Al$_{5}$InP$_{3}$As$_{3}$ in P3m1, no. 156 | SCAN | density of electronic states g(E) within roughly 0.4 eV on either side of the Fermi level 0.216 states/eV per atom
W3RhB3 in Cmcm | HSE12s | density of electronic states g(E) within roughly 0.4 eV on either side of the Fermi level 0.317 states/eV per atom
IrSc$_{2}$O$_{6}$ in P4$_{2}$/mnm, no. 136 | r2SCAN+rVV10 | density of electronic states g(E) within roughly 0.4 eV on either side of the Fermi level 0.586 states/eV per atom
ordered SnSe$_{0.25}$Te$_{0.75}$ in Cmmm, no. 65, $\mathrm{Se_{Te}}$ (q = 0) center (site 2 of 2), 32-site supercell, all Δμ = 0 relative to the elemental phases | LDA | E$_{f}$ -0.3 eV